Calculated properties

Formula, Functional, Remark, Thermochemical onset at 0 K [eV]
gas-phase ion-pair formation e⁻ + Li(allyl) → Li⁺ + allyl⁻ + e⁻, r2SCAN-D4//ωB97X-D3(BJ), not checked against measurements, 7.02
dissociative electron attachment to gas-phase AlCl(OH)2 producing AlCl(OH)⁻ and OH, PBE0-D3(BJ)//ωB97X-D3(BJ), not checked against measurements, 3.37